At the r2SCAN+rVV10 level, a short-circuited TiN(111)/Hf₀.₅Zr₀.₅O₂(001)/TiN(111) capacitor with a polar Pca2_1 film and Ti-terminated electrodes (8 cation planes thick, ordered alloy, rock-salt TiN strained to fit the film, abrupt single-domain model, polarization counted from cubic fluorite, with 1/2 O added and 1/2 H added for each outermost cation at its top interface, polarized away from the top interface, planes counted from the interface that the polarization points away from) (remark: not checked against measurements; the film became distorted at an interface) shows a Fermi-level density of states of cation layer 7 of 0.069 per eV per cation and a Fermi-level density of states of cation layer 8 of 0.35 per eV per cation.